We ran HSE06 hybrid DFT on H interstitial in amorphous InGaZnO<sub>4</sub> (cooling rate 270 K/ps) (168-atom sample no. 8) (remark: a learned potential made the glass; the activation energy is too high, to judge by measurements) and found that its long-range migration barrier from the lowest-energy site, charge state +1 is 1.00 eV. When Zn-site Ge in ZnSe (charge +2) is calculated with r2SCAN meta-GGA, the average Bader charge of 4 Se atoms 2.4 Å from the defect center is -0.68 e and the average Bader charge of 11 Zn atoms 4.1 Å from the defect center is 0.81 e. When N on Si's site with added H near the interface of SiO2 on Si0.75Ge0.25(001) strained to Si (8.1 Å into the Si0.75Ge0.25 from interface 1) is calculated with HSE06 hybrid DFT (remark: one site in one model; this method missed its lab check), the A<sub>iso</sub>(29Si) of the atom with the highest spin population, q = +1 is -100.8 MHz. When a C atom (in C6H18N3Zr; bonded to 3 H and N; one of 2 alike) of the adsorbed product of the step O-Zr(NEtMe)3* + NH3 → O-Zr(NH2)(NEtMe)2* + HNEtMe (earlier: Zr(NEtMe)4 binds at O-H and loses NEtMe as HNEtMe) on α-cristobalite SiO<sub>2</sub>(101) surface with 4.9 single silanol groups per nm² (coverage 0.61 per nm²) is calculated with HSE06 ΔSCF on r²SCAN+rVV10 geometries (remark: its lab check passed, but had no case like this; the product may have lower forms), the E<sub>B</sub>(C 1s) (adsorbate-free surface E<sub>vac</sub> = 0, calibrated to one experimental line) is 290.80 eV. When Mg/Cu(111) (single adatom) is calculated with transition-state theory on PBEsol with r²SCAN+rVV10's prefactor (remark: the same calculation in r2SCAN+rVV10 missed its lab check on barriers; only a scale, as the barrier is under 3 kT), the hop frequency per pathway in the easiest direction at 25 °C is 8e+11 s⁻¹, the hop frequency per pathway in the easiest direction at 100 °C is 9.6e+11 s⁻¹, the hop frequency per pathway in the easiest direction at 250 °C is 1.2e+12 s⁻¹ and the hop frequency per pathway in the easiest direction at 400 °C is 1.3e+12 s⁻¹. We ran DFT (PBEsol) on a 5-atom Fe cluster on bare AlN(10-10) (unreacted with the surface) (remark: the same calculation in r2SCAN+rVV10 missed its lab check) and found that its flat-lying to heaped or upright conversion energy is 0.57 eV. When gaseous SiMe(OEt)3 (name: triethoxy(methyl)silane) is calculated with binary-encounter-Bethe (BEB) theory on G0W0 levels//ωB97X-D3(BJ) (remark: not checked against measurements), the electron impact energy at maximum σ<sub>ion</sub> is 78 eV. When a C atom (in C2H6Al; bonded to 3 H and Al; C-Al 1.97 Å) of the adsorbed product of the step O-H* + AlMe3 → O-AlMe2* + CH4 on OH-terminated anatase TiO<sub>2</sub>(001) (4.7 terminal OH nm⁻²) (coverage 0.78 per nm²) is calculated with r²SCAN+rVV10 (remark: the real surface's full reconstruction is left out; the product may have lower forms), the length of the shortest carbon–hydrogen bond is 1.09 Å, the longest C–H bond is 1.10 Å and the vertical distance above the highest heavy atom of the adsorbate-free surface is 2.2 Å. When Ag on Hf's site in HfZrO4 (Pc) (polar orthorhombic phase, Hf and Zr in alternate (001) planes, charge 0, spin 1/2, about C1 symmetry, nucleus: O with 2 Zr at 2.09 to 2.10 Å, 1 O at 2.20 Å, 1 Ag at 2.53 Å and 1 Hf at 2.69 Å, with the most spin) is calculated with HSE06 hybrid DFT, the p-orbital spin population in the atom's PAW sphere is 0.492 electrons. When an unsupported nanowire of diameter 1 nm with its axis along [111], made of ScAl (Pm-3m) (24 atoms per repeat, as Al12Sc12, 300 K, current along the wire) is calculated with RPBE on rescaled r²SCAN geometries (remark: not checked against measurements; partly reconstructed from the ideal cut; very sensitive to the Fermi level), the ballistic conductance is 1.03 G₀, the ballistic conductance per unit cross-sectional area is 0.0986 ×10¹⁵ S/m², the per-area ballistic conductance ratio (G/A)/(G/A)_bulk is 0.258, the electrical conductivity normalized to the bulk value for the same constant relaxation time is 0.0358 and the majority-spin ballistic conductance fraction G<sub>maj</sub>/(G<sub>maj</sub> + G<sub>min</sub>) is 53 %. When a Si atom (in SiH3; bonded to 3 H, and to Al of the surface) of the adsorbed product of the step SiH4 → SiH3* + H* on adsorbate-free Al(111) (coverage 0.91 per nm²) is calculated with RPBE ΔSCF on r²SCAN+rVV10 geometries (remark: its lab check passed, but had no case like this; the product may have lower forms), the Si 2p3/2 core-level binding energy (CLBE, Fermi-level reference, aligned to one measured peak) is 99.28 eV. We ran RPBE on N diffusion along the coincidence interface of Ru(0001) with Ta-terminated WC-type TaN(0001) (matched at 16:13 surface cells, rotated by 13.9°, TaN strained by 2.2% and 2.2%) (remark: the same calculation in r2SCAN missed its lab check; an idealized interface) and found that its segregation energy, E<sub>seg</sub>, with respect to the most stable bulk site in Ru (negative for attraction) is -2.86 eV. When Sc-site Mg in C-type Sc<sub>2</sub>O<sub>3</sub> (on the Sc site with 6 O neighbours at a mean 2.12 Å, net spin 1 μB at charge 0 and 0 μB at charge -1, in a metastable form at charge -1) is calculated with HISS (remark: the same atoms are lower as another defect; such values missed their lab check), the lattice relaxation energy in charge state 0, starting from the relaxed structure of charge state -1 is 1.35 eV, the HR factor, q = 0, starting at the q = -1 geometry is 28, the effective phonon energy ħΩ in charge state 0, along the 0/-1 configuration coordinate is 44 meV, the lattice relaxation energy in charge state -1, starting from the relaxed structure of charge state 0 is 1.54 eV, the HR factor, q = -1, starting at the q = 0 geometry is 30 and the effective phonon energy ħΩ in charge state -1, along the 0/-1 configuration coordinate is 47 meV. When a Zn atom (neighbours O at 2.01, 2.06, 2.10 and 2.25 Å; H at 1.63 Å; nearest metal Zn at 3.14 Å; 1.63 Å from the defect) at an O vacancy with one H 2.1 Å away (charge -1; as H on metal; the missing O was bonded to 2 In and 2 Zn; the metals nearest to the vacant site are Zn at 1.7 Å, In at 2.0 Å, Zn at 2.3 Å, In at 2.6 Å and Zn at 2.6 Å) in a-In-Zn-O (cation ratio In:Zn = 1:3) is calculated with LAK on r²SCAN geometries (remark: such values missed their lab check; a learned potential made the glass; it may ionize in a larger cell; metals trap two of the electrons, and in HSE06 such forms are almost never as stable as charge +1), the ⁶⁷Zn quadrupolar coupling constant C_Q is -25.1 MHz and the electric-field-gradient (EFG) asymmetry η is 0.46. We ran ωB97X-D3(BJ) on the gas-phase reaction CoCp(CO) + Si(OOH)(OSiH3)3 → CoH(OOSi(OSiH3)3)Cp(CO) (second reactant: a molecular model of a hydroperoxide; surface modeled: silica) and found that its 298 K reaction entropy at 1 bar is -235.4 J/(mol K) and its zero-point energy difference (products minus reactants) is 2.6 kJ/mol. We ran rev-vdW-DF2 on r²SCAN+rVV10 geometries on one He atom in non-crystalline La<sub>2</sub>Si<sub>2</sub>O<sub>7</sub> (at one cell's lowest site, centred 2.43 Å from the nearest atom of the undisturbed glass, closest contact He to O 2.54 Å) (remark: not checked against measurements; a learned potential made the glass) and found that its incorporation energy relative to the isolated gas species (negative if bound) is 0.16 eV. We ran RPBE//rev-vdW-DF2 on AlH<sub>3</sub> adsorbed on the Al/Ru termination of RuAl(110) (remark: the same calculation in rev-vdW-DF2 missed its lab check on binding energies) and found that its free energy of adsorption with harmonic vibrational contributions at 200 °C and 10 Pa is -2.22 eV, its free energy of adsorption with harmonic vibrational contributions at 300 °C and 10 Pa is -1.99 eV and its free energy of adsorption with harmonic vibrational contributions at 400 °C and 10 Pa is -1.76 eV. When the fourth transition state in the aqueous cleavage of the Si-O bond of SiF3-OSn(OH)3 (a cluster model of a silicate of Sn) by H3PO4 (3 further explicit waters, etchant at 1 mol/L, associative path; at this point: H transfer) is calculated with ωB97M-V/SMD//B3LYP-D4, the Wiberg bond index (WBI) for the Si-O bond to the departing group is 0.44, the net atomic charge of the silicon centre from intrinsic atomic orbitals is 1.95 e and the partial charge on the leaving oxygen from intrinsic atomic orbital analysis is -0.83 e. When TaF<sub>5</sub>* + H* → TaF<sub>4</sub>* + HF* at the Si-terminated (10-12) facet of TaSi<sub>2</sub> with 13.8 H per nm² already preadsorbed (1.53 nm² cell) is calculated with optB88-vdW//rev-vdW-DF2 (remark: the same calculation in rev-vdW-DF2 missed its lab check on clean surfaces' barriers; the surface itself rearranges; the barrier may be too high, as the path starts above the reactants' lowest state; the layer rearranges into a higher form than its reference, and a lower one may exist; the barrier may be too low, as DFT didn't follow the whole path; DFT didn't follow the whole path), the barrier height from the separately adsorbed reactants is 2.13 eV. When HCO adsorbed on Ir(111) precovered with 1.9 acac per nm² (1.61 nm² cell, acac: acetylacetonate) is calculated with rev-vdW-DF2, the d<sub>min</sub>(C–Ir), adsorbate C to surface Ir is 1.94 Å, the d<sub>min</sub>(O–Ir), adsorbate O to surface Ir is 2.18 Å, the C-H bond length of the adsorbed species is 1.11 Å and the C-O bond length of the adsorbed species is 1.27 Å. When the band of the N-H stretch of weakly hydrogen-bonded NH bonded to two Si (one mode per cell) at the reacting site after the step N-H* + N-HfCl3* → (N)2HfCl2* + HCl (earlier: HfCl4 binds at N-H and loses Cl as HCl) on β-Si<sub>3</sub>N<sub>4</sub>(0001) with NH<sub>2</sub> and NH coverages of 6.0 and 6.0 nm⁻² (1.5 nm² cell) is calculated with rev-vdW-DF2 (remark: such values missed their lab check in r2SCAN+rVV10; the product may have lower forms), the ω<sub>harm</sub> is 3327 1/cm. We ran r2SCAN meta-GGA on an O atom (bonded to 1 In, 1 Ga and 2 Zn; 2.91 Å from the defect) at an O vacancy holding one H (charge +1; as H on metal; the missing O was bonded to 2 Ga and 1 Zn; nearest metals Ga at 1.7 Å, Zn at 2.1 Å, Ga at 2.4 Å, Zn at 3.5 Å and Zn at 3.6 Å) in amorphous indium gallium zinc oxide with an atomic ratio of In:Ga:Zn = 1:1:2 (remark: such values missed their lab check; a learned potential made the glass) and found that its ¹⁷O C_Q is 3.29 MHz and its electric-field-gradient (EFG) asymmetry η is 0.56. We ran PBE0-D3(BJ)/SMD//B3LYP-D4 on hydrolysis of the Ga–As bond in the GaAs cluster model Ga(OH)<sub>2</sub>(H<sub>2</sub>O)-AsH<sub>2</sub> by H2O in aqueous solution (1 further explicit water, in pure water, hydrolysis) (remark: this method missed its lab check; the metal has fewer neighbors than in many solids, so may react far more easily than its film; the metal may hold too few waters; ωB97M-V's barriers on metals are below measured ones) and found that its log10 of the Eyring rate constant per bond (s⁻¹) in pure water at 25 °C is 1.1. When a regular Si-Si bond with added 2 Cl near the interface of nitrided SiO<sub>2</sub> on Si(001) (1.2 Å into the Si from interface 1) is calculated with HSE06 hybrid DFT (remark: one site in one model; the passivant doesn't stay bonded at the defect; not checked against measurements), the energy gained on binding 2 isolated chlorine atoms, Fermi level at the CBM of Si is 3.29 eV.